{"formula": "amorphous WO3 with an OH density of 4.1 nm⁻², as a model of native W oxide", "case": "reaction pyridine → C5H5N(H)* (in which the surface's O-H bond parts, with what it took from the surface in brackets), A = 1.46 nm² per cell", "xc": "r2SCAN+rVV10", "remark": "one patch of a glass that a learned potential made", "d(N–H) of the new bond in the product [angstrom]": 1.04}
{"formula": "amorphous Si3N4 with 4.3 NH2 and 4.3 NH per nm²", "case": "etch step (*N)Si(OH)3 + H2O(g) → *NH + Si(OH)4(g) (H2O breaking the last Si-N back bond; once the site has reacted with 2 H2O), at the Si that starts bonded to O at 1.62, O at 1.64, O at 1.64 and N at 1.75 Å, whose 1.75 Å bond breaks, 1.16 nm² cell", "xc": "r2SCAN+rVV10", "remark": "its edge-sharing tetrahedra may be unusually reactive; one patch of a glass that a learned potential made; one site of one small amorphous model; the surface is metastable, as it has a lower form", "d(N–H) of the new bond in the product [angstrom]": 1.02}
{"formula": "amorphous Ta2O5 with 4.7 OH/nm²", "case": "reaction SiMe3(NMe2) → SiC5H15N(H)* (in which the surface's O-H bond parts, with what it took from the surface in brackets; SiMe3(NMe2) = (dimethylamino)trimethylsilane), A = 1.27 nm² per cell", "xc": "r2SCAN+rVV10", "remark": "one patch of a glass that a learned potential made; the slab has a lower form", "d(N–H) of the new bond in the product [angstrom]": 1.06}